DFT results

tetragonal ZrTiAg intermetallic [I4mm], (1 0 0) slab, slab thickness = 9.3 Å by DFT (r2SCAN) => calculated band gap 0.0 eV
monoclinic potassium thallium indium chloride K4TlInCl6 [C2/m] by DFT (r2SCAN) => calculated band gap 3.7 eV
trigonal Mg6Pd2Zn intermetallic [P-3m1] by hybrid DFT (HSE06) => calculated band gap 0.0 eV
orthorhombic barium strontium nickel hydride BaSr3Ni2H8 [Amm2] by hybrid DFT (HSE06) => calculated band gap 0.5 eV
BaCoNiP2, (100) film, about 8 Å thick, with Ca for the outermost Ba by hybrid DFT (HSE06) => calculated band gap 0.0 eV
Sr2PtZn [P21/m], (100) surface, 5.8 Å film by hybrid DFT (HSE06) => calculated band gap 0.0 eV
KAuC2 [C2/m] by hybrid DFT (HSE06) => calculated band gap 2.9 eV
monoclinic Sr3Cu2Ga7 intermetallic [C2/m], (1 0 0) slab, slab thickness = 4.6 Å by hybrid DFT (HSE06) => calculated band gap 0.0 eV